Computed values

α-cristobalite SiO2(101) with 4.9 single silanols per nm², reaction O-SiMe2(OMe)* + H2O → O-SiMe2(OH)* + MeOH (co-reactant's ligand exchange; following O-H* + SiMe2(OMe)2 → O-SiMe2(OMe)* + MeOH; the grafted Si is bonded to one O of the surface), 1.63 nm² cell
functional: HSE06-D3(BJ)//r2SCAN+rVV10 with a CCSD(T) cluster correction
remark: r2SCAN+rVV10 missed its lab check on barriers; a higher saddle may lie on the way
energy barrier relative to the adsorbed reactants: 1.53 eV
transition-state energy relative to the separated reactants: 0.76 eV
reverse barrier height measured from the adsorbed product state: 1.53 eV

cubic AlN (F4̄3m), O_N at the ISF on the (111) plane, +1 charge state, referenced to the corresponding bulk site on the energetically favored side of the polar fault
functional: PBEsol on rescaled r2SCAN geometries (VASP)
remark: not checked against measurements; uncertain by about 0.02 eV from the potential step across the fault
relative energy of the site in a hexagonally stacked layer 0.3 Å from the fault centre towards the anion-terminated face: 0.315 eV
site energy ΔE in a hexagonal (h) stacking environment, 2.2 Å from the centre of the planar defect towards the cation-terminated face: 0.075 eV
E_seg (cubic stacking, 4.7 Å from the fault midplane toward the cation face): 0.004 eV